formula & case & method & remark & result \\
\hline
isolated Zn⁰–Ga⁰ atom pair & pair energy minus the sum of the isolated-atom energies, lowest state found & scalar-relativistic PBE0 & not checked against measurements & V(r = 0.25 Å) 9557.4 eV; V(r = 0.3 Å) 6266.2 eV; V(r = 0.35 Å) 4199.3 eV; V(r = 0.4 Å) 2836.5 eV; V(r = 0.45 Å) 1986.6 eV; V(r = 0.5 Å) 1442.1 eV \\
CH₂CNH(ads) on NiSi(111) with Ni/Si termination & - & optB88-vdW//rev-vdW-DF2 & the same calculation in rev-vdW-DF2 missed its lab check & adsorption energy ΔE_ads (exothermic negative) -2.61 eV; formation energy relative to CH₄(g), NH₃(g) and H₂(g) 1.62 eV \\